First-principles data

Within DFT (PBEsol), Hf2ZrCN2 in #156 is found to have a C33 of 460.9 GPa, a C44 of 203.6 GPa, a polarization-averaged intraband plasma energy of 6.980 eV, an intraband plasma frequency ωp (E ∥ ab) of 7.193 eV, an intraband plasma energy for polarisation parallel to the c axis of 6.533 eV and a ρ × λ (directional average) of 9.183 10⁻¹⁶ Ω m².

ordered Sn0.125Si0.875 in #115 was studied in DFT (PBEsol), where its C33 equals 138.4 GPa, its C44 equals 63.64 GPa, its isotropic Poisson ratio (VRH) equals 0.240, its HV (empirical estimate) equals 8.015 GPa, its aggregate compressional wave velocity VP equals 7.156 km/s and its isotropic aggregate VS equals 4.186 km/s.

MgGeN2 (magnesium germanium nitride) in #160 (-0.75% biaxial strain in the (0001) plane) was studied in DFT (PBEsol), where its C33 equals 311.4 GPa, its C44 equals 50.26 GPa, its strain energy equals 1.554 meV atom⁻¹, its average in-plane stress (σxx + σyy)/2 (tensile > 0) equals -2.562 GPa, its isotropic Poisson ratio (VRH) equals 0.291 and its aggregate compressional wave velocity VP equals 7.392 km/s.

Within DFT (PBEsol), Li2CaSiO4 (lithium calcium silicate) in #121 is found to have a C33 of 100.1 GPa, a C44 of 67.38 GPa, an isotropic Poisson ratio (VRH) of 0.261, an aggregate compressional wave velocity VP of 7.620 km/s, an isotropic aggregate VS of 4.332 km/s and an elastic Debye temperature θD of 661.7 K.

CuWAl6 in #123 was studied in DFT (PBEsol), where its C33 equals 180.1 GPa, its C44 equals 16.01 GPa, its isotropic Poisson ratio (VRH) equals 0.393, its aggregate compressional wave velocity VP equals 5.233 km/s, its isotropic aggregate VS equals 2.197 km/s and its elastic Debye temperature θD equals 301.0 K.

K2PtC2 in #164 was studied in DFT (PBEsol), where its C33 equals 363.1 GPa, its C44 equals 6.10 GPa and its isotropic Poisson ratio (VRH) equals 0.301.

Within DFT (PBEsol), AlH3 (aluminum hydride) in #167 (at 6 GPa) is found to have a C33 of 158.7 GPa, a C44 of 71.46 GPa, an isotropic Poisson ratio (VRH) of 0.151, an aggregate compressional wave velocity VP of 9.108 km/s, an isotropic aggregate VS of 5.839 km/s and an elastic Debye temperature θD of 993.5 K.

Ba2NH (barium nitride hydride) in #166 (-0.5% biaxial strain in the (0001) plane) was studied in DFT (PBEsol), where its C33 equals 57.58 GPa, its C44 equals 19.70 GPa, its strain energy equals 0.391 meV atom⁻¹, its average in-plane stress (σxx + σyy)/2 (tensile > 0) equals -0.431 GPa, its isotropic Poisson ratio (VRH) equals 0.261 and its aggregate compressional wave velocity VP equals 3.568 km/s.

LuNi2Ge2 in #139 was studied in DFT (PBEsol), where its C33 equals 211.1 GPa, its C44 equals 52.76 GPa, its isotropic Poisson ratio (VRH) equals 0.344, its aggregate compressional wave velocity VP equals 4.556 km/s, its isotropic aggregate VS equals 2.224 km/s and its elastic Debye temperature θD equals 300.2 K.

Within DFT (PBEsol), GaAlN2 in R-3m is found to have a C33 of 591.0 GPa, a C44 of 148.5 GPa, an isotropic Poisson ratio (VRH) of 0.209, an aggregate compressional wave velocity VP of 9.136 km/s, an isotropic aggregate VS of 5.543 km/s and an elastic Debye temperature θD of 882.0 K.

Within DFT (PBEsol), YSc3B8 in #191 is found to have a C33 of 370.5 GPa, a C44 of 181.6 GPa, a highest Γ-point phonon frequency of the simulation cell of 776.2 1/cm, an excess enthalpy over a mechanical mixture of P6/mmm YB2 and P6/mmm ScB2 of 23.14 meV atom⁻¹, an isotropic Poisson ratio (VRH) of 0.131 and an aggregate compressional wave velocity VP of 10.33 km/s.

Within DFT (PBEsol), ordered ZnS0.5Se0.5 in #115 is found to have a C33 of 98.01 GPa, a C44 of 43.09 GPa, an isotropic Poisson ratio (VRH) of 0.311, an aggregate compressional wave velocity VP of 4.853 km/s, an isotropic aggregate VS of 2.542 km/s and an elastic Debye temperature θD of 308.3 K.

ordered Sc0.5Ga0.5N in #156 (on the lattice of ScInN2) was studied in DFT (PBE), where its C33 equals 144.5 GPa, its C44 equals 55.05 GPa, its isotropic Poisson ratio (VRH) equals 0.218, its aggregate compressional wave velocity VP equals 6.358 km/s, its isotropic aggregate VS equals 3.818 km/s and its elastic Debye temperature θD equals 507.6 K.

InScAl2N4 in #82 was studied in DFT (PBEsol), where its C33 equals 202.6 GPa, its C44 equals 110.1 GPa, its isotropic Poisson ratio (VRH) equals 0.316, its aggregate compressional wave velocity VP equals 7.651 km/s, its isotropic aggregate VS equals 3.967 km/s and its elastic Debye temperature θD equals 570.2 K.

MgZn2O3 in P3m1 was studied in DFT (PBEsol), where its C33 equals 225.2 GPa, its C44 equals 34.94 GPa, its isotropic Poisson ratio (VRH) equals 0.364, its aggregate compressional wave velocity VP equals 6.353 km/s, its isotropic aggregate VS equals 2.936 km/s and its elastic Debye temperature θD equals 432.5 K.

Within DFT (PBEsol), InBN2 in #115 (+1% biaxial strain in the (001) plane) is found to have a C33 of 405.5 GPa, a C44 of 118.2 GPa, a strain energy of 1.985 meV atom⁻¹, an average in-plane stress (σxx + σyy)/2 (tensile > 0) of 3.432 GPa, an isotropic Poisson ratio (VRH) of 0.273 and an aggregate compressional wave velocity VP of 7.499 km/s.